Calculated properties

| formula | symmetry | system | theory | remark | result | experiment |
|---|---|---|---|---|---|---|
| potassium lanthanum palladium oxide KLaPdO3 | No. 12 | +0.8% biaxial strain in the (010) plane | DFT (PBE) | doubtful | orientationally averaged effective hole mass (harmonic average) 3.210 m_e | - |
| BaCdAsF | P4/nmm | +3% uniaxial strain along [001] | rev-vdW-DF2 | - | orientationally averaged effective hole mass (harmonic average) 0.346 m_e; strain energy 2.703 meV/atom; applied uniaxial stress (σ > 0 for tension) 1.224 GPa | - |
| anatase (titania) | - | +0.8% biaxial strain in the (100) plane | r2SCAN meta-GGA | - | orientationally averaged effective hole mass (harmonic average) 1.489 m_e; strain energy 1.242 meV/atom; ⟨σ_∥⟩ (tension positive) 2.442 GPa | unstrained TiO2 (anatase, I41/amd): hole mass = 0.8 m_e (298 K) |
| chromium diiodide (CrI2) | No. 4 | -1% uniaxial strain along [100] | PBE+D3(BJ) | doubtful: the gap is so narrow that the bands may be inverted | orientationally averaged effective hole mass (harmonic average) 1.962 m_e | - |
| La2Lu2N3F3 | No. 6 | - | r2SCAN meta-GGA | - | orientationally averaged effective hole mass (harmonic average) 1.140 m_e | - |
| high quartz (silicon dioxide) | - | - | GLLB-SC | doubtful | orientationally averaged effective hole mass (harmonic average) 3.508 m_e | - |
| Ca2Br3Cl | Pm | -1.2% uniaxial strain along [001] | revTPSS | doubtful | orientationally averaged effective hole mass (harmonic average) 1.417 m_e | - |
| lead hafnium titanium oxide Pb2HfTiO6 | No. 25 | - | DFT (PBE) | doubtful | orientationally averaged effective hole mass (harmonic average) 0.566 m_e | - |